DFT results

| formula | case | method | remark | result |
|---|---|---|---|---|
| amorphous SiO2 with 4.1 OH/nm² | reaction [C8H17O3P]H* + Hf(NMe2)4 → [C8H17O3P]Hf(NMe2)3* + HNMe2 (Hf(NMe2)4 = tetrakis(dimethylamido)hafnium) at a full inhibitor layer of octylphosphonic acid (bound by OctPO3H2 + OH* → PC8H18O3* + H2O; 4.1 per nm²), 1.45 nm² cell, gas at 10 Pa | transition-state theory on r2SCAN+rVV10 | not checked against measurements; one patch of a glass that a learned potential made; the slab has a lower form; with estimated vibrations | Arrhenius activation energy for reaction from the adsorbed state (250 °C) 1.87 eV; base-10 logarithm of the Arrhenius A factor for reaction from the adsorbed precursor state in s⁻¹ at 250 °C 9.9; common logarithm of the forward reaction rate coefficient (per second, from the adsorbed state) at 250 °C -8.1; log10 of the probability of reaction per gas-surface collision at 250 °C -20.5 |
| amorphous HfO2 with 6.7 OH/nm² | reaction C2H5* + H2O → C2H6O + H* at a full inhibitor layer of iodoethane (bound by EtI → C2H5* + I*; 1.7 per nm²), 1.19 nm² cell, gas at 10 Pa | transition-state theory on ωB97M-V//r2SCAN+rVV10 | r2SCAN+rVV10 missed its lab check on layers' densities and losses; one patch of a glass that a learned potential made | Arrhenius activation energy for reaction from the adsorbed state (250 °C) 2.14 eV; common logarithm of the forward reaction rate coefficient (per second, from the adsorbed state) at 250 °C -8.1; decadic logarithm of the reverse reaction rate constant, k in s⁻¹, at 250 °C -7.4; log10 of the probability of reaction per gas-surface collision at 250 °C -17.5 |
| clean (100) surface of TiN | reaction MoCl5 → MoCl4* + Cl* at a full inhibitor layer of ethanethiol (bound by EtSH → C2H5S* + ½ H2; 5.0 per nm²), less one molecule per cell,, 1.78 nm² cell, gas at 10 Pa | transition-state theory on rev-vdW-DF2//r2SCAN+rVV10 | not checked against measurements; from a constrained structure, not a true saddle; with estimated vibrations | Arrhenius activation energy for reaction from the adsorbed state (400 °C) 0.84 eV; common logarithm of the forward reaction rate coefficient (per second, from the adsorbed state) at 400 °C 6.9; decadic logarithm of the reverse reaction rate constant, k in s⁻¹, at 400 °C 9.2; log10 of the gross forward rate per site in s⁻¹ at 400 °C, not corrected for the reverse reaction 4.1 |
| bare tungsten(110) | reaction [C4H10Si]H* + HfCl4 → [C4H10Si]HfCl3* + HCl at a full inhibitor layer of butylsilane (bound by SiH3(nBu) → SiC4H11* + ½ H2; 4.7 per nm²), less one molecule per cell,, 1.48 nm² cell, gas at 10 Pa | transition-state theory on optB88-vdW//r2SCAN+rVV10 | not checked against measurements; from a constrained structure, not a true saddle; the reference layer relaxed to a lower form; the top may be a constrained point on the way into the layer; with estimated vibrations | Arrhenius activation energy for reaction from the adsorbed state (250 °C) 0.57 eV; common logarithm of the forward reaction rate coefficient (per second, from the adsorbed state) at 250 °C 6.1; log10 of the probability of reaction per gas-surface collision at 250 °C -3.4 |
| bare Ru(0001) | reaction Ir(acac)3 → C15H20IrO6* + H* (by C-H scission; Ir(acac)3 = tris(acetylacetonato)iridium), 1.57 nm² cell, gas at 10 Pa | transition-state theory on r2SCAN+rVV10 | this method missed its lab check on sticking probabilities; crowded by its periodic images; the adsorbed molecule has a nearly broken bond | Arrhenius activation energy for reaction from the adsorbed state (250 °C) 1.19 eV; base-10 logarithm of the Arrhenius A factor for reaction from the adsorbed precursor state in s⁻¹ at 250 °C 13.2; common logarithm of the forward reaction rate coefficient (per second, from the adsorbed state) at 250 °C 1.8 |